Simulation summary

2H-MoTe2, +2.25% [1-100] uniaxial strain, lateral dimensions fixed; r²SCAN+rVV10; calculated Eg: 0.82 eV; vs experimental value: unstrained MoTe2 (2H, P63/mmc): band gap 1.0 eV
hexagonal SnPt, biaxially strained by +1.6% in the (11-20) plane; HSEsol+SOC; calculated Eg: 0.00 eV; vs experimental value: unstrained SnPt (B8_1, P63/mmc): band gap 0 eV (a metal, no gap)
monoclinic TlK2RbBr4 (P2/m), biaxially strained by +1.2% in the (001) plane; HSE06; calculated Eg: 4.66 eV
SnGeSeTe (R3m), +3% biaxial strain in the (0001) plane; HSE06; calculated Eg: 0.72 eV
rhombohedral Ga2InBP4 (R3m), biaxially strained by +1% in the (0001) plane; HISS; calculated Eg: 1.22 eV
CdAlGeN3 (P21); HSE06; calculated Eg: 2.92 eV
tetragonal ordered RbNa0.5Li0.5Te (P-4m2); DD-r²SCANH; calculated Eg: 3.90 eV
orthorhombic Co2TaB4 (Immm); PBEsol; calculated Eg: 0.00 eV
cubic ZnNi2Sb (Fm-3m); HSE06; calculated Eg: 0.00 eV
Ga4AsPSb2 (I-4), +1.5% uniaxial strain along [100]; LDA; calculated Eg: 0.44 eV
orthorhombic ordered Ba0.5Sr0.5O (Pmma); r2SCAN (remark: doubtful: two programs disagree under PBEsol); calculated Eg: 2.87 eV
VFeBi (P63/mmc); HSE12 (remark: doubtful: the cell isn't fully relaxed); calculated Eg: 0.00 eV
Mg4GeSe4S (Cm); r2SCAN; calculated Eg: 1.28 eV
triclinic Zn6S2TeSe3 (P1); GW (G0W0 from r²SCAN); calculated Eg: 2.64 eV
hexagonal Mo2P3 (P-6m2), biaxially strained by +1.5% in the (0001) plane; HSE06; calculated Eg: 0.00 eV
Ba6S5Te (C2/m); HSE06; calculated Eg: 2.82 eV
cubic CuNb3N (Pm-3m), lattice parameters set to Nb3AuN values; HSE06; calculated Eg: 0.00 eV
tetragonal Cu2BeSiS4 (I-42m); AM05; calculated Eg: 1.51 eV
orthorhombic PbZr (Cmcm); HSE12s; calculated Eg: 0.00 eV
orthorhombic ordered LiTa0.5Nb0.5O3 (Imm2); HSE06; calculated Eg: 4.19 eV
tetragonal Mg3BN3 (P4/mmm); HSE06; calculated Eg: 1.35 eV
anti-ReO3 Cu3N, +2.25% biaxial strain parallel to (001), zero out-of-plane strain; TASK; calculated Eg: 0.53 eV; vs experimental value: unstrained Cu3N (Pm-3m): band gap 1.75 eV
monoclinic Rb2CAs2 (C2/m); optB86b-vdW; calculated Eg: 1.35 eV
tetragonal ordered Mg0.625Cd0.125Zn0.25O (P4/mmm), at p = 5 GPa; LDA; calculated Eg: 0.93 eV
orthorhombic Ga2Ru (Fddd), at p = 3 GPa; HSE06; calculated Eg: 0.58 eV; vs experimental value: Ga2Ru (Fddd) at ambient pressure: optical gap 0.85 eV (298 K)
trigonal Cu2Co (P-3m1); PBEsol; calculated Eg: 0.00 eV
tetragonal ordered Zn0.5Cd0.5Te (P-4m2); GLLB-SC; calculated Eg: 1.48 eV
cubic AlCuPtTa (F-43m); r2SCAN; calculated Eg: 0.00 eV
rhombohedral Cs2SN2 (R-3m); DD-r²SCANH; calculated Eg: 2.44 eV
tetragonal Zn3BeTe4 (P-4m2), biaxially strained by -2.4% in the (100) plane; OFR2; calculated Eg: 1.70 eV
hexagonal ZnO (P63mc), biaxially strained by +0.5% in the (11-20) plane; LDA; calculated Eg: 0.84 eV; vs experimental value: unstrained ZnO (hexagonal): band gap 3.44 eV (direct, at low temperature)
monoclinic Ga3Zn3Pd2AgSr3 (Cm); HSE06; calculated Eg: 0.00 eV